compound	symmetry	measured	functional	net magnetic moment [μB/atom]
AgCr2S4	Fd-3m	-	r²SCAN	0.73
AgMgCr4Se8	F-43m	-	r²SCAN	0.80
triclinic CuWO4	P-1	-	r²SCAN	0.00
2H-barium cobaltate	P63/mmc	-	r2SCAN+U	0.20
Ba2Ca2Cu3HgO8	P4/mmm	-	r²SCAN	0.00
henmilite (Ca2Cu[B(OH)4]2(OH)4)	P-1	-	r²SCAN	0.00
Fe15O16	P1	-	r2SCAN+U	0.13
Mn-cordierite (Mn2Al4Si5O18)	-	-	r2SCAN+U	0.00
manganese(II) sulfite	R-3	-	r2SCAN+U	0.00
SrMnOSe	P21/m	-	r²SCAN	0.00
AgTeO4	P21/c	-	r²SCAN	0.00
Ba3MgRhO6	R-3c	-	r²SCAN	0.09
Bi4Cu3V2O14	P-1	-	r²SCAN	0.00
GdVO3	Pnma	-	r2SCAN+U	1.00
TiTa2O6	C2/m	-	r2SCAN+U	0.00
Ag2NiO2	R-3m	-	r2SCAN+U	0.00
Rb2MnSe2	Ibam	-	r2SCAN+rVV10	0.00
CsCuNpS3	Cmcm	-	r2SCAN+rVV10	0.50
Pd2F5	C2/c	-	r²SCAN	0.00
manganese thiophosphate	C2/m	-	r2SCAN+rVV10	0.00
Co2(SeO3)F2	Pnma	-	r2SCAN+U	0.00
Cu3Au-type Mn3Ge	-	Mn3Ge (D0_22, I4/mmm): saturation moment per atom = 0.23 μB (298 K, composition Mn3.4Ge)	r²SCAN	0.00
Bi3SnO7	C2221	-	r²SCAN	0.00
Sr2ScWO6	R-3	-	r2SCAN+U	0.00